First-principles data

Formula; Case; Method; Remark; Reaction energy of the conversion [eV]
clean CoO(100); reaction Co* + SiF4(g) → [1 Si in Co's place, with 2 F adsorbed]* + CoF2(g) at a top Co atom (originally bonded to 5 O), 1.42 nm² cell; rev-vdW-DF2//r²SCAN+rVV10; "not checked against measurements; its electronic state is in doubt"; 1.90
clean CaO(100); reaction Ca* + MoF6(g) → [1 Mo in Ca's place, with 4 F adsorbed]* + CaF2(g) at a top Ca atom (originally bonded to 5 O), 1.37 nm² cell; RPBE//r²SCAN+rVV10; not checked against measurements; -4.94
amorphous SiO₂ (1.4 free OH per nm²); reaction Si* + 2 Al(C2H5)3(g) → [2 Al in Si's place, with 2 C2H5 adsorbed]* + Si(C2H5)4(g) at a top Si atom (originally bonded to 4 O), 1.45 nm² cell; HSE06-D3(BJ)//r²SCAN+rVV10; "not checked against measurements; a state may be metastable; another Si also takes a fifth neighbour, which the equation doesn't show; one patch of a glass that a learned potential made; the site is in a strained three-membered ring; the surface is metastable, as it has a lower form"; -5.50
bare anatase TiO2(101); reaction Ti* + SnCl4(g) → [1 Sn in Ti's place]* + TiCl4(g) at a top Ti atom (originally bonded to 5 O), 1.55 nm² cell; RPBE//r²SCAN+rVV10; not checked against measurements; 1.80
clean α-Al₂O₃(0001) surface; reaction Al* + B(CH3)3(g) → [1 B in Al's place]* + Al(CH3)3(g) at a top Al atom (originally bonded to 3 O), 1.37 nm² cell; r²SCAN+rVV10; not checked against measurements; 0.93